C₁₆H₁₀N₂OS in P-1 | r2SCAN+rVV10 | volume per atom 10.5 Å³/atom
Ag₅S₆Te in C2/m | DFT-r2SCAN | volume per atom 19.4 Å³/atom
LiSr₂Te₄Y in P2/m | r2SCAN+rVV10 | volume per atom 32.7 Å³/atom
CsCoScTe3 in Cmcm | r2SCAN+rVV10 | volume per atom 32.7 Å³/atom
Al₅Ca₂Cu₄ in Fmmm | DFT-r2SCAN | volume per atom 17.8 Å³/atom
Br₄KRbSn in I4mm | r2SCAN+rVV10 | volume per atom 39.4 Å³/atom
ClIORb₄ in Cmcm | r2SCAN+rVV10 | volume per atom 36.3 Å³/atom
CrK₂O₄Sc in P2/m | r2SCAN+U | volume per atom 12.8 Å³/atom